Calculated properties

## adsorbate-free Co (0001) facet, surface Co atom (bonded to 9 Co, and to Ta of the adsorbate; 0.1 Å below the adsorbate-free surface's top heavy atom) beside intact adsorbed TaCl5, areal coverage of 1.19 per square nanometer
RPBE ΔSCF on r2SCAN+rVV10 geometries results
remark: its lab check passed, but had no case like this; its calibration, in a metal, may not carry over; about the mean of a spin-split line
Co 2p3/2 binding energy (referenced to the Fermi level, calibrated to one measured line): 778.31 eV